Computed values

gas-phase dissociative electron attachment e⁻ + TeMe(SMe) → TeMe + SMe⁻ by r2SCAN-D4//ωB97X-D3(BJ) (remark: not checked against measurements) => thermochemical onset at 0 K 0.39 eV
amorphous SiO2 with 4.1 OH per nm², methoxo(methyl)bis(methylcyclopentadienyl)hafnium adsorbed on a full inhibitor layer of bis(dimethylamino)dimethylsilane (bound by SiMe2(NMe2)2 + H* → SiC4H12N* + C2H7N; 2.1 per nm²), 1.45 nm² cell by transition-state theory on rev-vdW-DF2//r2SCAN+rVV10 (remark: not checked against measurements; one patch of a glass that a learned potential made; the slab has a lower form; with estimated vibrations) => E_a(molecular desorption, 250 °C) in the Arrhenius rate law 0.76 eV, 150 °C rate constant for desorption as the intact molecule, as log10(k/s⁻¹) 9.6, 250 °C rate constant for desorption as the intact molecule, as log10(k/s⁻¹) 11.4, 350 °C rate constant for desorption as the intact molecule, as log10(k/s⁻¹) 12.6
gas-phase ion-pair formation e⁻ + AlH(OtBu) → Al(OtBu)⁺ + H⁻ + e⁻ by PBE0-D3(BJ)//ωB97X-D3(BJ) (remark: not checked against measurements) => thermochemical onset at 0 K 9.30 eV
breakdown of Ir(C2H4)2 already adsorbed on Al/Ir-terminated IrAl(110) into Ir(C2H4)* and C2H4* by rev-vdW-DF2 (remark: this method missed its lab check) => transition-state energy relative to the adsorbed reactant 0.72 eV